Simulation summary

| Compound | Theory | Remark | Result |
|---|---|---|---|
| Fm-3m ThO2(110) on F-43m SiGe(110) | r2SCAN+rVV10 with HSE06 band edges | - | VBO (ThO2 − SiGe) -4.38 eV; CBO (ThO2 − SiGe) 0.640 eV |
| Pnma LaFeO3(100) on R-3c LaAlO3(10-14) | r2SCAN+rVV10 with HSE06 band edges | - | VBO (LaFeO3 − LaAlO3) 0.554 eV; CBO (LaFeO3 − LaAlO3) -1.03 eV |
| P63mc MgTe(10-10) on P21/m Zn3Mo2O9(101), fit 2 | r2SCAN+rVV10 with HSE06 band edges | - | VBO (MgTe − Zn3Mo2O9) 1.74 eV; CBO (MgTe − Zn3Mo2O9) 0.448 eV |
| MgS(100) [Fm-3m]/Tm2O2S(01-11) [P-3m1] heterojunction | r2SCAN+rVV10 with HSE06 band edges | 4f levels left out | VBO (MgS − Tm2O2S) 0.171 eV; CBO (MgS − Tm2O2S) -0.126 eV |
| KCl(100) [Fm-3m]/CsGeI3(11-20) [R3m] heterojunction | r2SCAN+rVV10 with HSE06 band edges | - | VBO (KCl − CsGeI3) -2.13 eV; CBO (KCl − CsGeI3) 3.40 eV |
| P42/mnm TiO2(101) on C2/c ZnSiO3(100) | r2SCAN+rVV10 with HSE06 band edges | - | VBO (TiO2 − ZnSiO3) 1.43 eV; CBO (TiO2 − ZnSiO3) -0.748 eV |
| I4/mmm Ba4As2O(101) on Fm-3m MgO(100) | r2SCAN+rVV10 with HSE06 band edges | - | VBO (Ba4As2O − MgO) 3.11 eV; CBO (Ba4As2O − MgO) -2.45 eV |
| SnO2(101) [P42/mnm]/InGaO3(0001) [P63/mmc] heterojunction, coincidence cell 2 | r2SCAN+rVV10 with HSE06 band edges | - | VBO (SnO2 − InGaO3) -0.149 eV; CBO (SnO2 − InGaO3) -0.593 eV |
| P63/mmc BN(0001) on P63mc CdSe(0001)A | r2SCAN+rVV10 with HSE06 band edges | - | VBO (BN − CdSe) -1.48 eV; CBO (BN − CdSe) 2.58 eV |
| Al2O3(0001) [R-3c]/Mg2Sn(111) [Fm-3m] heterojunction | r2SCAN+rVV10 with HSE06 band edges | - | VBO (Al2O3 − Mg2Sn) -5.12 eV; CBO (Al2O3 − Mg2Sn) 3.04 eV |
| Cccm SrGa2Te4(010) on F-43m BeS(111)B | r2SCAN+rVV10 with HSE06 band edges | - | VBO (SrGa2Te4 − BeS) 1.13 eV; CBO (SrGa2Te4 − BeS) -2.10 eV |